AgCa2GaS4 (space group Pmn21) was studied in GGA-PBEsol, where its heat of formation equals -1.2 eV atom⁻¹.
Ga2SnI6 (space group R3) was studied in r²SCAN (remark: doubtful: it includes the strain energy of another functional's geometry), where its heat of formation equals -0.7 eV atom⁻¹.
monoclinic As<sub>3</sub>BIn<sub>3</sub>N (space group Cm, No. 8) was studied in r²SCAN, where its heat of formation equals 0.0 eV atom⁻¹.
Experiment gives O2Te (P41212) a formation enthalpy of -322.4 kJ/mol (298 K). Within rev-vdW-DF2, monoclinic O<sub>2</sub>Te (space group C2/c, No. 15) is found to have a heat of formation of -1.2 eV atom⁻¹.
monoclinic Bi<sub>2</sub>O<sub>6</sub>Zn (space group C2, No. 5) was studied in LDA (remark: doubtful: it includes the strain energy of another functional's geometry), where its heat of formation equals -1.0 eV atom⁻¹.
Within r2SCAN+D4, C2P4O4Se3 (space group C2/c) is found to have a heat of formation of -0.6 eV atom⁻¹.
Within r²SCAN, hexagonal Cu<sub>4</sub>PtSr (space group P-6m2, No. 187) is found to have a heat of formation of -0.3 eV atom⁻¹.
hexagonal PtRhRu<sub>6</sub> (space group P-6m2, No. 187) was studied in HSE, where its heat of formation equals 0.0 eV atom⁻¹.
trigonal F<sub>6</sub>GeLiRb (space group P312, No. 149) was studied in HSE, where its heat of formation equals -2.9 eV atom⁻¹.
Within MACE-MPA-0 (machine-learned potential), orthorhombic AlBiGa<sub>2</sub>N<sub>4</sub> (space group Aem2, No. 39) is found to have a heat of formation of -0.3 eV atom⁻¹.
Within GGA-PBEsol, Os4Au5 (space group I4/mmm) is found to have a heat of formation of 0.5 eV atom⁻¹.
Within MACE-MPA-0 (machine-learned potential), tetragonal ordered In<sub>0.8</sub>Ga<sub>0.2</sub>N (space group I4/m, No. 87) is found to have a heat of formation of 0.2 eV atom⁻¹.
As measured, S2Ti (P-3m1) has a formation enthalpy of -400.8 kJ/mol (298.15 K). 1T-S<sub>2</sub>Ti was studied in LDA, where its heat of formation equals -1.5 eV atom⁻¹.
Within PET-OMat-S (machine-learned potential), orthorhombic SSc<sub>2</sub>Se<sub>2</sub> (space group Immm, No. 71) is found to have a heat of formation of -1.7 eV atom⁻¹.
Within r²SCAN, monoclinic Na<sub>2</sub>O<sub>4</sub>ScTi (space group P2/m, No. 10) is found to have a heat of formation of -2.9 eV atom⁻¹.
Within AM05, trigonal Ca<sub>2</sub>CN<sub>2</sub>H<sub>2</sub> (space group P-3m1, No. 164) is found to have a heat of formation of -0.8 eV atom⁻¹.
monoclinic Li<sub>4</sub>OS<sub>5</sub>Sn<sub>2</sub> (space group Cm, No. 8) was studied in GGA-PBEsol, where its heat of formation equals -1.0 eV atom⁻¹.
monoclinic PtS<sub>3</sub>SeZr (space group Pm, No. 6) was studied in rev-vdW-DF2, where its heat of formation equals -1.0 eV atom⁻¹.
Within PET-MAD-S 1.6 (machine-learned potential), monoclinic CdMg<sub>3</sub>Se<sub>3</sub>Te<sub>3</sub>Zn<sub>2</sub> (space group Cm, No. 8) is found to have a heat of formation of -1.0 eV atom⁻¹.
rhombohedral BiCs<sub>3</sub>CuRb<sub>2</sub>Sb (space group R3m, No. 160) was studied in r²SCAN, where its heat of formation equals -0.5 eV atom⁻¹.
Within N12, orthorhombic FePt<sub>5</sub> (space group Cmmm, No. 65) (ferromagnetic) (remark: doubtful: it includes the strain energy of another functional's geometry) is found to have a heat of formation of -0.1 eV atom⁻¹.
monoclinic Al<sub>2</sub>Cd<sub>3</sub>P<sub>4</sub> (space group C2/c, No. 15) was studied in GGA-PBEsol, where its heat of formation equals -0.2 eV atom⁻¹.
monoclinic ordered GaSe<sub>0.25</sub>S<sub>0.75</sub> (space group Cm, No. 8) was studied in rev-vdW-DF2, where its heat of formation equals -0.7 eV atom⁻¹.
orthorhombic FeNiPtRh (space group Pmmm, No. 47) was studied in GGA-PBEsol, where its heat of formation equals -0.1 eV atom⁻¹.